MgLaNi$_4$ in No. 216, v$_{\mathrm{Mg}}$ (q = 0) center, 24-atom supercell, referenced to the pure elements by DFT (PBEsol) -> formation energy 0.78 eV
MgYNi$_2$Si$_2$ in No. 164, (10-10) facet, thickness t = 10.5 Å by vdW-DF-cx -> density of states within about 0.2 eV of the Fermi level 0.666 states/eV per atom